Computed values

Within r2SCAN+rVV10, the Y<sub>6</sub>PSe<sub>3</sub>S<sub>2</sub>(010) surface (C2/m) (11.8 Å film) is found to have an E<sub>vac</sub> − E<sub>F</sub> of 2.56 eV.
Within r²SCAN, the NiHf<sub>4</sub>Ge<sub>4</sub>(110) surface (C2/m) (6.9 Å film) is found to have an E<sub>vac</sub> − E<sub>F</sub> of 4.50 eV.
Within r2SCAN+rVV10, the Ga<sub>3</sub>In<sub>2</sub>NiY<sub>3</sub>(10-10) surface (P-62m) (6.1 Å film) is found to have an E<sub>vac</sub> − E<sub>F</sub> of 3.61 eV.
Within OFR2, the PtNb<sub>4</sub>Ta<sub>5</sub>(101) surface (P4/mmm) (9.6 Å film) is found to have an E<sub>vac</sub> − E<sub>F</sub> of 3.58 eV.
the Ba<sub>6</sub>O<sub>5</sub>F(010) surface (C2/m) (5.8 Å film) was studied in GGA-PBEsol (remark: doubtful), where its E<sub>vac</sub> − E<sub>F</sub> equals 1.79 eV.
Within r²SCAN, a (010) film of Ba4Ag2N (about 12 Å thick (on the ordered crystal's own axes)) is found to have an E<sub>vac</sub> − E<sub>F</sub> of 2.10 eV.
the hexagonal Laves phase Ru<sub>2</sub>Y(10-10) surface (4.5 Å film) was studied in HSE06, where its E<sub>vac</sub> − E<sub>F</sub> equals 3.02 eV.
the NbTa<sub>3</sub>C<sub>2</sub>N<sub>2</sub>(11-20) surface (P-6m2) (7.4 Å film) was studied in r²SCAN, where its E<sub>vac</sub> − E<sub>F</sub> equals 4.38 eV.
Within vdW-DF, the GaCoFeCr(110) surface (F-43m) (6.0 Å film) (remark: doubtful) is found to have an E<sub>vac</sub> − E<sub>F</sub> of 4.55 eV.
the Zr<sub>2</sub>O(11-20) surface (P-3m1) (8.2 Å film) was studied in HSE12, where its E<sub>vac</sub> − E<sub>F</sub> equals 2.76 eV.
the IrRb<sub>2</sub>O<sub>2</sub>F<sub>4</sub>(110) surface (C2/m) (5.2 Å film) was studied in LDA, where its E<sub>vac</sub> − E<sub>F</sub> equals 3.89 eV.
the CrNb(110) surface (Pm-3m) (8.7 Å film) was studied in r2SCAN+rVV10, where its E<sub>vac</sub> − E<sub>F</sub> equals 4.64 eV.